According to r2SCAN meta-GGA, fct CoPt has a formation energy of -0.14 eV atom⁻¹.